bare 2×1-reconstructed diamond(100), dimers symmetric, following chlorine adsorption to 19.8 × 10¹⁴ cm⁻², removal of one surface atom as CCl4(g), in-plane supercell area: 1.01 nm2 by rev-vdW-DF2//r2SCAN+rVV10 (remark: not checked against measurements; a rebuilt layer, which a real surface needn't reach; an upper bound; r2SCAN+rVV10's magnetism here may be an artefact) -> removal energy (at the easiest site found, with any ligands taken from the surface) 1.83 eV
the reaction CH3* → CH2* + H* on Si-terminated tetragonal MoSi2(112) precovered with 6.5 CH3 per nm², 1.24 nm² cell by harmonic transition-state theory on RPBE//rev-vdW-DF2 (remark: the surface itself rearranges; the layer rearranges into a higher form than its reference, and a lower one may exist; the layer has a lower arrangement that the search missed; may include a further rebuilding of the surface) -> log10 of the forward rate constant in s⁻¹ (200 °C) 7.2, log10 of the forward rate constant in s⁻¹ (300 °C) 8.1, log10 of the forward rate constant in s⁻¹ (400 °C) 8.7
interstitial C defect in the near-interface region of a SiO2/4H-SiC(1-100) stack, 1.2 Å past interface 2 into the amorphous SiO2, for q = +2 bound to 1 C + 3 Si, for q = -2 bound to 4 Si by HSE06 (remark: one site in one model; the defect moves or rebonds away from this site) -> net spin moment (charge state -1) 1 μB, length of the C atom's shortest bond, to Si (charge state -1) 1.843 Å, intrinsic atomic orbital (IAO) charge of the C atom (charge state -1) -1.10 e, largest Hirshfeld spin of one atom, on C (charge state -1) 0.55 μB
N diffusion along the coincidence interface of Cu(111) with β-Si3N4(0001), matched at 9:1 surface cells, rotated by 0°, Si3N4 strained by -0.3% and -0.3% by PBEsol (remark: the same calculation in r2SCAN missed its lab check; an idealized interface) -> migration barrier of the interstitial N (along [-101]) 2.28 eV, migration barrier of the interstitial N (along [1-21]) 2.28 eV
amorphous In-Ga-Zn oxide (In:Ga:Zn = 2:3:1), In atom (bonded to 6 O; 3.98 Å from the defect) at an O vacancy (charge +2; the missing O was bonded to 2 In, 1 Ga and 1 Zn; nearest metals In at 2.0 Å, Zn at 2.0 Å, In at 2.4 Å, Ga at 2.6 Å and Ga at 3.6 Å) by r2SCAN (remark: such values missed their lab check, which had only other elements; a learned potential made the glass) -> quadrupole coupling C_Q of ¹¹⁵In -159 MHz, field-gradient asymmetry η 0.81
Si_2O≡Si dangling bond near the Si(001)/HfSiO4 interface, 0.6 Å into the Si from interface 2, the lower (001) face of Si against HfSiO4, total charge 0, reaction: Si-H + H2O → Si-OH + H2 by r2SCAN (remark: one path at one site in one model; not checked against measurements) -> energy of the initial state relative to the neutral passivated site alone and H2O in the gas -0.77 eV, energy of the transition state relative to the neutral passivated site alone and H2O in the gas 0.77 eV, energy of the final state relative to the neutral passivated site alone and H2O in the gas -0.62 eV
P21/c monoclinic phase of Hf0.5Zr0.5O2 with Al dopants at 12.5% of cation sites and charge-neutralizing O vacancies at 3.12% of sites, εxx = εyy = 0% referred to the polar phase's (001) plane, this phase's own lowest-energy orientation, one SQS realization, Hf14Zr14Al4O62 by PBEsol (remark: not checked against measurements; a more distorted form of the stress-free polar phase is lower) -> energy relative to the polar Pca21 film -66.0 meV per formula unit
Si dangling bond (two O neighbors and one Si neighbor) near the interface between SiO2 and Si0.75Ge0.25(110) pseudomorphically strained to Si, 1.4 Å into the amorphous SiO2 from interface 1, total charge 0, reaction: Si-H + HCl → Si-Cl + H2 by r2SCAN + transition-state theory with a kT/h prefactor (remark: one path at one site in one model; the products have a lower arrangement; not checked against measurements) -> log10 of the zero-point-corrected reverse rate per second (at 125 °C) -7.3, log10 of the zero-point-corrected reverse rate per second (at 400 °C) 1.2